thallium carbodiimide [P1̄, #2], neutral Tl vacancy (site 2 of 3), relative to the pure elements, supercell of 30 atoms by DFT (r2SCAN) => formation enthalpy 1.66 eV
W₃MoCr₂ [P4/mmm, #123] by r²SCAN+rVV10 => theoretical band gap 0.00 eV